Calculated properties

Q: What does r2SCAN+rVV10 give for the etch step (*Ge)2(*GeCl)SiCl + HCl(g) → (*Ge)2SiCl2 + *GeHCl (HCl breaking the Si-Ge dimer bond; Ge in place of three of the site's Si neighbours) on silicon (100)-(2×1) with a single chlorine on each dimer atom (1.18 nm² cell)?
A: The Si-Cl distance of the newly formed bond in the product is 2.06 Å and the Ge-H distance of the newly formed bond in the product is 1.57 Å.

Task: estimate the r2SCAN+rVV10 result for the etch step (*O)3Si(OH) + HCl(g) + H2O(g) → (*O)3SiCl + H2O(g) + H2O(g) (HCl replacing OH, with H2O as the proton's relay) on amorphous SiO2 with 4.1 OH per nm² (at a site where one Si atom starts bonded to O at 1.59, O at 1.61, O at 1.64, O at 1.65 Å, 1.45 nm² cell) (remark: one patch of a glass that a learned potential made; one site of one small amorphous model; the surface is metastable, as it has a lower form).
Answer: Si-Cl distance of the newly formed bond in the product 2.02 Å